Calculated properties

r²SCAN predicts that a (100)-oriented surface of BaPt₂S₃ [#92] (top layer Pt, then S) has a work function of 4.48 eV.
r²SCAN predicts that a (001)-oriented surface of SrPtGe₃ [#107] (top layer half a plane of Sr, then Ge) has a work function of 2.66 eV.
r²SCAN gives a (111)-oriented surface of YbNi₄Cd [#216] (top layer Cd, then Ni) a work function of 4.44 eV.
r²SCAN predicts that a (210)-oriented surface of Sc₂MnRh₅B₂ [#127] (top layer Sc, then Sc₂MnRh₃) has a work function of 3.98 eV.
r²SCAN gives a (101̄0)-oriented surface of ZrCoGa [#189] (top layer Ga, then Co) a work function of 4.56 eV.
r2SCAN+rVV10 predicts that a (100)-oriented surface of PtSe₄ [#14] (top layer Se, then Se and Pt) has a work function of 5.08 eV.
r²SCAN gives the (10-10) surface of Ca2Ni3CuSi2 [P3m1] (ending in half a plane of CaNiCu over CaNi2) a work function of 3.43 eV.
r²SCAN gives the (111) surface of Mn2FeGe [F-43m] (ending in Mn over Fe) a work function of 3.50 eV.
r²SCAN predicts that a (112̄2)-oriented surface of HfPdGa [#190] (top layer half a plane of Pd, then HfPd) has a work function of 4.06 eV.
r²SCAN gives the (100) surface of Y2CuGa2 [C2/m] (ending in Ga (out of YGa) over Y (out of YGa) and Ga) a work function of 3.59 eV.
r2SCAN+rVV10 gives a (0001)-oriented surface of SbS [#164] (top layer S, then Sb, S, Sb, S and Sb) a work function of 5.11 eV.
r²SCAN gives the (001) surface of MnFe5 [Amm2] (ending in Fe over Fe and Mn) a work function of 4.06 eV.